Relaxed structures from a DFT study of Pd on Si's site at the 90° Shockley partial in Si (Fd-3m)

They can include metastable forms and reference structures, such as a clean host or a free molecule. Learned potentials proposed many of the starting structures, and made any amorphous part.

The defect in the dipole's cell (PdSi575, charge +2), relaxed in r2SCAN:
576
Lattice="18.8602 -18.9094 0.0129 21.0645 18.9094 -0.0214 0 0 15.3992" pbc="T T T"
Si 19.636 -16.151 0.035
Si 21.83 -15.355 0.029
Si 15.064 -12.993 0.027
Si 21.732 -12.995 0.016
Si 17.287 -12.203 0.023
Si 23.92 -12.171 0.009
Si 10.551 -9.866 0.024
Si 17.256 -9.835 0.015
Si 12.785 -9.051 0.004
Si 19.481 -9.055 0.007
Si 19.512 -6.691 0.003
Si 8.26 -5.889 0.017
Si 15.068 -5.894 0.004
Si 34.745 -3.565 0.048
Si 8.184 -3.515 0.006
Si 15.168 -3.528 0
Si 3.676 -2.764 0.034
Si 17.751 -0.403 0.004
Si 20.273 2.75 -0.005
Si 34.004 2.73 0.039
Si 7.342 2.786 0.005
Si 13.75 2.895 0.01
Si 22.525 3.537 -0.007
Si 15.958 3.611 -0.002
Si 36.222 3.551 0.022
Si 29.385 5.788 0.035
Si 16.016 5.949 0.002
Si 22.628 5.899 -0.002
Si 31.616 6.642 0.014
Si 18.228 6.716 -0.003
Si 24.874 6.667 0.002
Si 24.9 9.037 0.006
Si 18.245 9.067 0.007
Si 27.135 9.815 0.02
Si 13.837 9.851 0.014
Si 20.456 9.851 0.001
Si 13.8 12.192 0.042
Si 20.415 12.211 0.009
Si 27.106 12.194 0.01
Si 15.989 12.993 0.021
Si 22.629 12.991 0.007
Si 22.526 15.352 0.012
Si 18.063 16.153 0.028
Si 30.458 -2.664 0.062
Si 3.342 -0.404 0.096
Si 36.568 -0.403 0.072
Si 1.077 0.394 0.055
Si 7.631 0.423 0.081
Si 34.289 0.367 0.099
Si 29.387 3.372 0.062
Si 13.354 0.613 0.258
Pd 29.794 -0.392 0.391
Si 11.139 0.614 1.254
Si 11.719 -3.427 1.808
Si 27.786 -0.59 1.781
Si 23.359 0.381 1.831
Si 10.582 2.865 1.757
Si 18.416 -12.987 1.947
Si 25.023 -12.962 1.921
Si 20.626 -12.204 1.939
Si 13.903 -9.839 1.938
Si 20.587 -9.846 1.931
Si 27.184 -9.817 1.895
Si 22.795 -9.057 1.926
Si 29.404 -9.087 1.911
Si 16.14 -9.049 1.942
Si 29.388 -6.765 1.909
Si 16.169 -6.675 1.94
Si 22.818 -6.709 1.919
Si 9.435 -6.641 1.937
Si 18.415 -5.901 1.93
Si 25.03 -5.944 1.906
Si 11.686 -5.826 1.873
Si 25.104 -3.604 1.901
Si 18.522 -3.535 1.931
Si 27.312 -2.874 1.907
Si 14.056 -2.7 1.904
Si 20.774 -2.749 1.913
Si 21.076 -0.398 1.896
Si 16.752 0.404 1.95
Si 23.646 2.733 1.902
Si 4.076 2.757 1.943
Si 16.973 2.76 1.927
Si 19.2 3.547 1.92
Si 25.943 3.474 1.895
Si 6.231 3.603 1.908
Si 12.716 3.731 1.914
Si 19.302 5.906 1.922
Si 26.005 5.853 1.913
Si 32.756 5.858 1.944
Si 12.735 6.039 1.922
Si 21.528 6.694 1.92
Si 8.344 6.768 1.856
Si 14.947 6.753 1.924
Si 28.276 9.012 1.942
Si 14.944 9.086 1.933
Si 21.558 9.058 1.928
Si 23.785 9.838 1.927
Si 17.147 9.862 1.928
Si 17.102 12.21 1.935
Si 23.755 12.207 1.933
Si 19.301 12.997 1.933
Si 25.981 13 1.934
Si 19.191 15.352 1.937
Si 21.387 16.144 1.934
Si 21.069 18.504 1.945
Si 16.318 -16.137 1.965
Si 18.525 -15.346 1.959
Si 13.923 -12.222 1.954
Si 9.434 -9.045 1.95
Si 31.549 -5.906 1.959
Si 4.83 -3.541 1.96
Si 31.48 -3.541 1.998
Si 33.655 -2.766 1.984
Si 7.056 -2.712 1.964
Si 14.534 -0.372 2.004
Si 33.15 -0.45 2.039
Si 4.475 0.408 2.015
Si 37.697 0.412 1.951
Si 30.567 2.596 2.014
Si 32.816 3.472 1.963
Si 28.268 6.607 1.959
Si 6.789 -0.346 2.114
Si 30.764 0.212 2.416
Si 11.235 -0.344 3.463
Si 26.683 0.331 3.656
Si 9.473 3.68 3.693
Si 23.886 -9.854 3.849
Si 26.088 -9.075 3.829
Si 26.09 -6.747 3.836
Si 12.791 -6.628 3.83
Si 28.307 -6.044 3.84
Si 21.746 -5.901 3.842
Si 28.322 -3.74 3.834
Si 21.856 -3.542 3.835
Si 24.086 -2.76 3.818
Si 10.658 -2.65 3.756
Si 24.41 -0.413 3.752
Si 20.009 0.397 3.847
Si 34.387 0.401 3.846
Si 27.051 2.669 3.83
Si 13.689 2.783 3.82
Si 20.285 2.751 3.84
Si 22.539 3.534 3.824
Si 15.904 3.56 3.845
Si 15.993 5.915 3.847
Si 22.639 5.901 3.838
Si 9.451 6.006 3.758
Si 18.209 6.694 3.844
Si 24.887 6.672 3.833
Si 11.645 6.777 3.841
Si 18.234 9.049 3.847
Si 11.635 9.098 3.844
Si 24.917 9.051 3.845
Si 13.84 9.866 3.847
Si 19.644 -16.145 3.886
Si 21.835 -15.347 3.879
Si 15.08 -12.984 3.877
Si 21.73 -12.993 3.866
Si 17.301 -12.199 3.873
Si 23.926 -12.199 3.856
Si 10.55 -9.864 3.875
Si 17.266 -9.834 3.864
Si 19.49 -9.054 3.856
Si 12.778 -9.026 3.856
Si 19.522 -6.691 3.851
Si 15.053 -5.866 3.863
Si 8.322 -5.808 3.87
Si 34.776 -3.571 3.885
Si 15.127 -3.489 3.866
Si 8.309 -3.393 3.861
Si 3.653 -2.772 3.877
Si 17.421 -2.739 3.855
Si 3.327 -0.41 3.886
Si 17.734 -0.388 3.909
Si 36.642 -0.396 3.867
Si 1.093 0.402 3.873
Si 13.434 0.426 3.896
Si 34.03 2.752 3.882
Si 7.298 2.889 3.859
Si 29.395 3.352 3.939
Si 36.245 3.563 3.871
Si 29.389 5.776 3.896
Si 31.62 6.645 3.871
Si 20.446 9.839 3.851
Si 27.156 9.849 3.855
Si 13.808 12.206 3.859
Si 20.408 12.2 3.856
Si 27.148 12.243 3.853
Si 16.003 12.991 3.86
Si 22.62 12.982 3.855
Si 22.511 15.343 3.857
Si 18.091 16.155 3.861
Si 30.454 -2.864 4.01
Si 7.7 0.598 4.13
Si 30.017 -0.608 4.563
Si 9.906 0.602 5.127
Si 27.76 -0.596 5.485
Si 10.449 2.847 5.626
Si 11.708 -3.434 5.741
Si 27.319 -2.877 5.737
Si 21.104 -0.398 5.75
Si 23.361 0.391 5.699
Si 25.912 3.502 5.737
Si 12.662 3.584 5.746
Si 8.358 6.743 5.709
Si 16.315 -16.141 5.823
Si 18.524 -15.35 5.815
Si 18.417 -12.988 5.802
Si 25.021 -12.949 5.795
Si 13.946 -12.197 5.8
Si 20.627 -12.205 5.794
Si 13.915 -9.822 5.78
Si 20.588 -9.845 5.785
Si 27.193 -9.833 5.75
Si 22.797 -9.056 5.772
Si 29.4 -9.067 5.782
Si 9.43 -9.046 5.798
Si 16.15 -9.043 5.786
Si 16.179 -6.675 5.778
Si 22.82 -6.706 5.769
Si 29.398 -6.746 5.786
Si 9.432 -6.646 5.793
Si 31.602 -5.991 5.828
Si 18.422 -5.901 5.773
Si 25.032 -5.935 5.757
Si 11.679 -5.83 5.768
Si 4.814 -3.558 5.793
Si 25.105 -3.594 5.751
Si 18.534 -3.54 5.768
Si 33.707 -2.777 5.814
Si 7.026 -2.713 5.779
Si 14.016 -2.693 5.813
Si 20.784 -2.747 5.757
Si 33.477 -0.409 5.813
Si 4.312 0.401 5.841
Si 16.595 0.412 5.831
Si 37.737 0.411 5.786
Si 23.631 2.745 5.75
Si 4.077 2.768 5.794
Si 16.96 2.757 5.773
Si 19.196 3.541 5.76
Si 32.874 3.524 5.82
Si 6.239 3.623 5.804
Si 12.705 5.93 5.752
Si 19.3 5.904 5.768
Si 25.992 5.873 5.76
Si 32.79 5.894 5.796
Si 28.248 6.638 5.788
Si 14.912 6.715 5.764
Si 21.53 6.685 5.763
Si 21.557 9.05 5.773
Si 28.267 9.031 5.781
Si 14.926 9.062 5.771
Si 17.139 9.831 5.77
Si 23.785 9.827 5.772
Si 17.106 12.178 5.771
Si 23.75 12.196 5.777
Si 19.301 12.99 5.781
Si 25.974 12.985 5.778
Si 19.201 15.348 5.785
Si 21.399 16.144 5.786
Si 21.122 18.512 5.79
Si 31.579 -3.672 5.876
Si 6.522 -0.378 5.892
Si 14.272 -0.332 5.94
Si 30.661 2.665 5.897
Si 31.294 0.371 6.225
Si 9.809 -0.377 7.315
Si 26.777 0.335 7.481
Si 10.405 -2.684 7.6
Si 24.461 -0.408 7.599
Si 27.036 2.692 7.647
Si 9.467 3.669 7.586
Si 9.441 5.991 7.636
Si 19.644 -16.149 7.742
Si 21.836 -15.351 7.733
Si 15.072 -12.989 7.731
Si 21.737 -12.991 7.719
Si 17.293 -12.199 7.727
Si 23.924 -12.165 7.711
Si 10.549 -9.861 7.726
Si 17.26 -9.832 7.716
Si 23.897 -9.82 7.701
Si 19.485 -9.05 7.709
Si 12.783 -9.048 7.706
Si 26.105 -9.041 7.673
Si 12.812 -6.664 7.679
Si 19.516 -6.687 7.704
Si 26.125 -6.7 7.682
Si 8.258 -5.888 7.718
Si 15.067 -5.893 7.704
Si 21.743 -5.9 7.692
Si 28.338 -5.932 7.7
Si 28.386 -3.587 7.702
Si 34.803 -3.627 7.709
Si 8.18 -3.514 7.707
Si 15.167 -3.526 7.699
Si 21.854 -3.538 7.687
Si 3.677 -2.766 7.735
Si 17.44 -2.751 7.691
Si 24.088 -2.751 7.669
Si 17.756 -0.4 7.692
Si 36.734 -0.405 7.727
Si 20.001 0.399 7.658
Si 34.53 0.377 7.719
Si 7.34 2.784 7.706
Si 20.275 2.752 7.687
Si 13.751 2.895 7.708
Si 29.341 3.438 7.732
Si 22.528 3.536 7.677
Si 15.957 3.617 7.694
Si 36.233 3.556 7.733
Si 29.368 5.83 7.716
Si 22.629 5.898 7.691
Si 16.014 5.958 7.695
Si 31.611 6.65 7.713
Si 11.648 6.736 7.673
Si 18.229 6.717 7.694
Si 24.875 6.664 7.689
Si 24.898 9.035 7.7
Si 11.643 9.057 7.677
Si 18.244 9.067 7.701
Si 13.85 9.825 7.71
Si 20.457 9.847 7.7
Si 27.135 9.811 7.712
Si 13.826 12.154 7.739
Si 20.416 12.207 7.707
Si 27.104 12.192 7.707
Si 16.019 12.946 7.699
Si 22.63 12.988 7.706
Si 22.527 15.35 7.712
Si 18.104 16.138 7.715
Si 30.598 -2.853 7.832
Si 3.349 -0.405 7.806
Si 1.091 0.396 7.776
Si 7.624 0.421 7.784
Si 34.024 2.713 7.751
Si 13.355 0.613 7.956
Si 31.161 -0.622 8.37
Si 11.141 0.612 8.953
Si 11.719 -3.426 9.508
Si 33.327 -0.608 9.456
Si 27.59 -0.43 9.521
Si 23.319 0.391 9.524
Si 10.583 2.863 9.457
Si 25.022 -12.966 9.622
Si 20.627 -12.201 9.641
Si 13.889 -9.861 9.637
Si 20.591 -9.841 9.631
Si 27.183 -9.827 9.595
Si 16.128 -9.061 9.642
Si 29.402 -9.103 9.609
Si 22.8 -9.046 9.625
Si 29.394 -6.786 9.609
Si 16.162 -6.684 9.639
Si 22.827 -6.692 9.617
Si 9.434 -6.639 9.638
Si 18.407 -5.905 9.628
Si 25.042 -5.913 9.603
Si 11.685 -5.825 9.573
Si 25.132 -3.559 9.599
Si 18.515 -3.539 9.627
Si 27.346 -2.789 9.619
Si 14.057 -2.699 9.603
Si 20.764 -2.749 9.606
Si 21.051 -0.396 9.588
Si 16.761 0.406 9.644
Si 23.628 2.74 9.599
Si 4.075 2.754 9.648
Si 16.976 2.765 9.624
Si 19.206 3.549 9.619
Si 25.919 3.488 9.592
Si 6.23 3.6 9.61
Si 12.719 3.727 9.613
Si 32.719 5.802 9.636
Si 19.302 5.909 9.623
Si 25.994 5.864 9.612
Si 12.738 6.034 9.621
Si 14.951 6.748 9.627
Si 21.531 6.691 9.62
Si 8.342 6.76 9.555
Si 28.269 9.02 9.642
Si 14.949 9.079 9.642
Si 21.557 9.056 9.629
Si 23.786 9.833 9.628
Si 17.152 9.853 9.63
Si 17.11 12.197 9.64
Si 23.753 12.203 9.635
Si 19.306 12.99 9.637
Si 25.979 12.994 9.636
Si 19.198 15.343 9.643
Si 21.391 16.14 9.639
Si 16.32 -16.145 9.673
Si 18.525 -15.348 9.665
Si 18.417 -12.988 9.65
Si 13.893 -12.253 9.652
Si 9.43 -9.043 9.652
Si 31.59 -6.026 9.698
Si 31.573 -3.71 9.749
Si 4.827 -3.545 9.664
Si 33.742 -2.9 9.653
Si 7.053 -2.714 9.666
Si 14.54 -0.371 9.701
Si 4.468 0.405 9.73
Si 37.699 0.403 9.685
Si 30.38 2.655 9.716
Si 32.731 3.388 9.653
Si 28.255 6.619 9.658
Si 21.071 18.501 9.668
Si 6.783 -0.348 9.821
Si 29.776 0.357 9.928
Si 11.24 -0.344 11.162
Si 26.497 0.37 11.416
Si 9.474 3.676 11.393
Si 23.882 -9.859 11.547
Si 26.082 -9.081 11.524
Si 26.08 -6.754 11.527
Si 19.512 -6.7 11.548
Si 12.789 -6.634 11.528
Si 28.294 -6.055 11.523
Si 21.734 -5.908 11.539
Si 28.314 -3.752 11.52
Si 21.837 -3.55 11.529
Si 24.058 -2.761 11.512
Si 10.659 -2.65 11.456
Si 24.287 -0.406 11.485
Si 34.206 0.328 11.494
Si 13.692 2.783 11.521
Si 20.285 2.751 11.544
Si 22.539 3.534 11.534
Si 15.909 3.558 11.546
Si 22.639 5.9 11.543
Si 9.451 6.001 11.458
Si 18.211 6.696 11.549
Si 24.888 6.67 11.542
Si 11.645 6.767 11.54
Si 11.637 9.085 11.542
Si 19.639 -16.151 11.591
Si 21.831 -15.352 11.582
Si 15.055 -13.014 11.572
Si 21.727 -12.998 11.566
Si 17.279 -12.217 11.571
Si 23.922 -12.204 11.555
Si 10.545 -9.876 11.572
Si 17.254 -9.85 11.562
Si 19.479 -9.064 11.555
Si 12.771 -9.034 11.554
Si 15.05 -5.87 11.562
Si 8.322 -5.809 11.572
Si 34.796 -3.608 11.609
Si 15.126 -3.492 11.565
Si 8.309 -3.393 11.562
Si 3.648 -2.774 11.583
Si 17.419 -2.739 11.554
Si 3.312 -0.413 11.602
Si 17.732 -0.388 11.61
Si 36.527 -0.415 11.551
Si 1.068 0.394 11.603
Si 13.44 0.425 11.595
Si 20.006 0.397 11.554
Si 26.986 2.692 11.552
Si 33.972 2.697 11.559
Si 7.299 2.886 11.56
Si 36.198 3.528 11.56
Si 29.358 5.803 11.616
Si 15.995 5.913 11.552
Si 31.602 6.628 11.566
Si 24.915 9.05 11.55
Si 18.232 9.053 11.559
Si 13.848 9.834 11.575
Si 20.446 9.839 11.556
Si 27.156 9.845 11.563
Si 13.822 12.162 11.611
Si 20.404 12.2 11.566
Si 27.148 12.24 11.557
Si 16.009 12.962 11.575
Si 22.617 12.981 11.56
Si 22.504 15.341 11.566
Si 18.09 16.15 11.568
Si 30.446 -2.887 11.651
Si 29.319 3.401 11.674
Si 7.704 0.596 11.831
Si 29.875 -0.635 12.062
Si 9.911 0.602 12.825
Si 27.693 -0.635 13.133
Si 10.451 2.847 13.326
Si 27.189 -9.836 13.446
Si 25.012 -5.953 13.448
Si 25.067 -3.617 13.438
Si 11.709 -3.435 13.44
Si 27.27 -2.913 13.413
Si 23.322 0.394 13.449
Si 12.664 3.584 13.447
Si 8.357 6.741 13.406
Si 16.286 -16.155 13.512
Si 18.501 -15.363 13.509
Si 18.403 -13.001 13.498
Si 25.02 -12.951 13.493
Si 13.921 -12.225 13.495
Si 20.614 -12.215 13.491
Si 20.578 -9.856 13.482
Si 13.903 -9.843 13.476
Si 9.43 -9.051 13.497
Si 16.139 -9.056 13.483
Si 22.786 -9.068 13.47
Si 29.398 -9.076 13.473
Si 29.387 -6.757 13.47
Si 9.433 -6.65 13.492
Si 16.172 -6.685 13.476
Si 22.803 -6.72 13.465
Si 31.571 -5.954 13.537
Si 18.416 -5.908 13.472
Si 11.679 -5.833 13.466
Si 4.815 -3.559 13.494
Si 18.527 -3.546 13.468
Si 20.776 -2.753 13.459
Si 33.671 -2.792 13.509
Si 7.027 -2.714 13.479
Si 14.018 -2.694 13.514
Si 33.32 -0.45 13.53
Si 21.078 -0.402 13.474
Si 4.318 0.401 13.541
Si 16.597 0.41 13.535
Si 37.604 0.385 13.504
Si 23.622 2.745 13.471
Si 4.078 2.767 13.493
Si 16.962 2.755 13.476
Si 19.197 3.54 13.465
Si 25.903 3.504 13.479
Si 32.822 3.467 13.505
Si 6.24 3.622 13.503
Si 12.705 5.929 13.455
Si 19.301 5.903 13.472
Si 25.988 5.875 13.479
Si 32.76 5.853 13.487
Si 28.245 6.638 13.52
Si 14.915 6.706 13.476
Si 21.53 6.685 13.468
Si 14.93 9.049 13.495
Si 21.558 9.049 13.477
Si 28.265 9.03 13.496
Si 17.135 9.839 13.486
Si 23.785 9.826 13.476
Si 17.097 12.19 13.502
Si 23.75 12.195 13.479
Si 19.292 12.997 13.49
Si 25.974 12.984 13.48
Si 19.184 15.358 13.501
Si 21.383 16.146 13.495
Si 21.039 18.506 13.503
Si 31.512 -3.612 13.585
Si 6.527 -0.379 13.593
Si 14.274 -0.333 13.642
Si 30.6 2.576 13.579
Si 31.077 0.195 13.83
Si 9.814 -0.377 15.013
Si 26.84 0.284 15.203
Si 10.408 -2.685 15.299
Si 24.487 -0.43 15.309
Si 9.469 3.673 15.284
Si 9.441 5.996 15.335
Si 23.889 -9.829 15.399
Si 26.098 -9.052 15.369
Si 12.813 -6.666 15.377
Si 26.105 -6.715 15.374
Si 28.321 -5.971 15.382
Si 21.739 -5.907 15.392
Si 28.341 -3.637 15.367
Si 21.847 -3.544 15.388
Si 17.442 -2.753 15.394
Si 24.083 -2.767 15.37
Si 19.993 0.397 15.38
Si 27.068 2.654 15.365
Si 11.647 6.742 15.373
Si 11.639 9.065 15.377
